DFT results

| crystal | space group | system | method | result |
|---|---|---|---|---|
| B<sub>2</sub>CS | I-42d | - | r²SCAN | average electron effective mass 0.35 mₑ |
| Si4C3Ge | I-42m | +1% uniaxial strain along [110] | GGA-PBEsol | mean atomic volume 12.6 Å3/atom |